Calculated properties

We ran GGA-PBEsol on VHf2WC4 [Pmmm] and found that its elastic Debye temperature θD is 601.8 K. When LaSn3P4 [Pm-3m] is calculated with PET-OMAD-S (machine-learned potential), the elastic Debye temperature θD is 231.2 K. We ran GGA-PBEsol on KMg2BO3Cl2 [R32] and found that its elastic Debye temperature θD is 325.8 K. When K2Li2SeTe [P4mm] is calculated with GGA-PBEsol, the elastic Debye temperature θD is 238.2 K. When SrNi2Al [R-3m] is calculated with HSE, the elastic Debye temperature θD is 295.2 K. When KSnAs [R3m] is calculated with GGA-PBEsol, the elastic Debye temperature θD is 219.5 K. We ran GGA-PBEsol on Sc2HfCu [P4/mmm] and found that its elastic Debye temperature θD is 306.8 K. We ran GGA-PBEsol on CdAs2 [Pna21] and found that its elastic Debye temperature θD is 219.8 K. When ZrZn2Ge [P4/mmm] is calculated with HSE, the elastic Debye temperature θD is 382.0 K. We ran GGA-PBEsol on Hf4AuZn [Cmmm] and found that its elastic Debye temperature θD is 258.3 K. When Gd6TeO12 [R-3] is calculated with r²SCAN, the elastic Debye temperature θD is 411.2 K. When V7Al [Cmmm] is calculated with GGA-PBEsol, the elastic Debye temperature θD is 374.7 K. We ran GGA-PBEsol on ScTaP2 [R-3m] and found that its elastic Debye temperature θD is 443.7 K. We ran GGA-PBEsol on FeMn3B2 [Fmm2] and found that its elastic Debye temperature θD is 738.8 K. We ran Stillinger-Weber (force field) on Zn4Se2STe [Pm] and found that its elastic Debye temperature θD is 301.4 K. We ran HSE on MgY2Cu [P4/mmm] and found that its elastic Debye temperature θD is 292.7 K. When NbNi2Ga [P4/mmm] is calculated with GGA-PBEsol, the elastic Debye temperature θD is 410.2 K. In the lab, NbNi2Ga (Heusler, Fm-3m) shows a Debye temperature of 240 K. When Be2Si2Bi3Sb [C2] is calculated with GGA-PBEsol, the elastic Debye temperature θD is 254.0 K. When SrCaPt2Cd [Imm2] is calculated with HSE, the elastic Debye temperature θD is 211.1 K. When Cu2PtNi [Pmmm] is calculated with r²SCAN, the elastic Debye temperature θD is 318.6 K. We ran GGA-PBEsol on KLaTl2I6 [R3] and found that its elastic Debye temperature θD is 66.85 K. When V2ZrTiN4 [Cmmm] is calculated with GGA-PBEsol (remark: not the ground state; doubtful), the elastic Debye temperature θD is 805.9 K. When InGa2BSb3P [Cm] is calculated with PET-OMAD-S (machine-learned potential), the elastic Debye temperature θD is 246.3 K. We ran GGA-PBEsol on CdAl2O4 [Pnma] and found that its elastic Debye temperature θD is 662.9 K. We ran GGA-PBEsol on TaNbGe [I4mm] and found that its elastic Debye temperature θD is 370.2 K. When CaMgAsH [P4/nmm] is calculated with GGA-PBEsol, the elastic Debye temperature θD is 387.2 K. When arsenopyrite (FeAsS) (P = 1.5 GPa) is calculated with GGA-PBEsol, the elastic Debye temperature θD is 617.5 K. When IrNiCu [I4mm] is calculated with HSE, the elastic Debye temperature θD is 356.0 K. We ran GGA-PBEsol on HfPt2Ag [I4/mmm] and found that its elastic Debye temperature θD is 299.1 K. When Sn8PbGe [P4/m] is calculated with MACE-MPA-0 (machine-learned potential) (remark: doubtful: it relaxed to a cell whose proportions differ from the given one's by over 8%), the elastic Debye temperature θD is 92.02 K. We ran GGA-PBEsol on Li2CdGeS2Te2 [Fmm2] and found that its elastic Debye temperature θD is 202.4 K. When ScTiCuGa [P4mm] is calculated with HSE, the elastic Debye temperature θD is 378.9 K.